Simulation summary

w-aluminum nitride, Al vacancy paired with S replacing N, total spin moment of 1 μB in the -1 charge state and 0 μB in the -2 charge state by r2SCAN (remark: from an extrapolated curve; such barriers missed their lab check, and real ones can be far lower) -> classical capture barrier from the configuration-coordinate curves (hole capture at charge -2) 1.51 eV